Ga7BN8 in Cm, Fe at the Ga position (FeGa)
functional: derived from HSE06, and from the study of a defect (r²SCAN, against HSE06's band edges)
energy separation between the iron acceptor level and the closer band edge: 0.79 eV